Computed values

Calculations on Bi substituting for Cd in K2CdSiSe4 (I-4) (1 in 4) with RPBE yield a total magnetic moment per cell of 1 μB and a maximum local spin moment of 0.463 μB.